DFT results

monoclinic Ge5Si2C (Pm), Sb atom occupying a Ge lattice site (site 3 of 5), 1 in 20 by HSE06 hybrid DFT (remark: doubtful: it includes the strain energy of another functional's geometry) => substitution energy 0.37 eV
trigonal BaMgAg2V2O8 (P-3) by DFT (PBEsol) => shear modulus (Hill average) 33.38 GPa, Young's modulus (Hill average) 89.37 GPa, elastic constant C11 158.5 GPa, elastic constant C12 89.46 GPa